1. CrB [Cmcm]: DFT (LDA) lowest optical phonon at the zone centre (negative if imaginary) 292.8 cm⁻¹
2. Co7Cu [Fm-3m]: DFT (r2SCAN) lowest optical phonon at the zone centre (negative if imaginary) 128.2 cm⁻¹